tetragonal Ni$_{5}$InSe (P4/mmm, No. 123) by DFT (r2SCAN) -> formation energy -0.08 eV per atom
monoclinic TlV$_{2}$WO$_{8}$ (C2/m, No. 12) by r2SCAN+U -> formation energy -2.13 eV per atom
tetragonal Ni$_{5}$GaSi (P4/mmm, No. 123) by DFT (r2SCAN) -> formation energy -0.32 eV per atom
orthorhombic Cr$_{2}$FeC$_{2}$ (Cmcm, No. 63) by DFT (r2SCAN) -> formation energy 0.15 eV per atom
orthorhombic ScCu$_{6}$In$_{6}$ (Immm, No. 71) by DFT (r2SCAN) -> formation energy -0.16 eV per atom
tetragonal Pd$_{5}$PbSi (P4/mmm, No. 123) by DFT (r2SCAN) -> formation energy -0.50 eV per atom
hexagonal Ti$_{2}$Fe$_{12}$P$_{7}$ (P-6, No. 174) by DFT (r2SCAN) -> formation energy -0.48 eV per atom
orthorhombic EuAg$_{2}$ (Imma, No. 74) by DFT (r2SCAN) -> formation energy -0.30 eV per atom
La2Y3In4 (P21/c) by DFT (r2SCAN) -> formation energy -0.64 eV per atom
hexagonal MgHf$_{4}$GaC$_{2}$ (P-6m2, No. 187) by DFT (r2SCAN) -> formation energy -0.69 eV per atom
rhombohedral Ag$_{2}$PuI$_{6}$ (R3, No. 146) by r2SCAN+rVV10 -> formation energy -0.73 eV per atom
monoclinic CsCeGaSe$_{4}$ (P2$_{1}$/m, No. 11) by r2SCAN+rVV10 -> formation energy -1.43 eV per atom
triclinic Mg$_{2}$(Se$_{2}$O$_{5}$)(SeO$_{3}$) (P-1, No. 2) by DFT (r2SCAN) -> formation energy -1.51 eV per atom
monoclinic RbPu(SO$_{4}$)$_{2}$ (P2/c, No. 13) by r2SCAN+U -> formation energy -2.28 eV per atom
TlBaUSe4 (I4mm) by r2SCAN+rVV10 -> formation energy -1.41 eV per atom
orthorhombic Sc$_{6}$Mg$_{5}$Sb (Cmmm, No. 65) by DFT (r2SCAN) -> formation energy -0.21 eV per atom